InPd7 (I4/mmm, tetragonal), +2% axial strain in the [100] direction; v2-sregTM; calculated electronic band gap: 0.00 eV
TiCaN2 (I-42d, tetragonal); DD-RSH-CAM; calculated electronic band gap: 4.26 eV